Simulation summary

DFT-r2SCAN gives an In atom (bonded to 6 O; 3.45 Å from the defect) at an O vacancy holding one H (charge -1; as H on metal; the missing O was bonded to 2 In and 2 Zn; nearest metals In at 1.7 Å, Zn at 1.8 Å, In at 2.1 Å, Zn at 2.3 Å and Ga at 3.4 Å) in low-density non-crystalline InGaZnO4 (mass density 5.24 g/cm³) (remark: such values missed their lab check, which had only other elements; a learned potential made the glass; it may ionize in a larger cell; metals trap two of the electrons, and in HSE06 such forms are almost never as stable as charge +1; the sign means little, as η is near 1) a ¹¹⁵In C_Q of 100 MHz and an electric field gradient asymmetry parameter of 0.95.